The reaction O-H* + O-Ga(OH)2* → (O)2Ga(OH)* + H2O (condensation; following O-H* + GaMe3 → O-GaMe2* + CH4 and then O-GaMe2* + H2O → O-GaMe(OH)* + CH4 and then O-GaMe(OH)* + H2O → O-Ga(OH)2* + CH4; the grafted Ga is bonded to one O and one OH of the surface) on hydroxylated β-Ga2O3(010), with 5.8 terminal OH and 5.8 bridging OH per nm² (1.37 nm² cell) was studied in r2SCAN+rVV10, where its Bader net atomic charge on the reacting Ga atom, transition state equals 2.01 e.